Computed values

DFT-r2SCAN predicts that alpha-TiPt (uniaxial strain ε = +4.5% along [001]) has a maximum distance from Ti to its first-shell neighbors of 3.030 Å and an avg. transverse strain ε_T of -1.110 %.
DFT-r2SCAN predicts that HfTi2N2 (space group Immm) (at 2.5 GPa) has a maximum distance from Ti to its first-shell neighbors of 2.093 Å and a ΔV/V of -1.161 %.
DFT-r2SCAN gives Ti2Cr (space group Cmcm, No. 63) (uniaxial strain ε = -2.4% along [010]) a maximum distance from Ti to its first-shell neighbors of 3.092 Å and an avg. transverse strain ε_T of 0.790 %.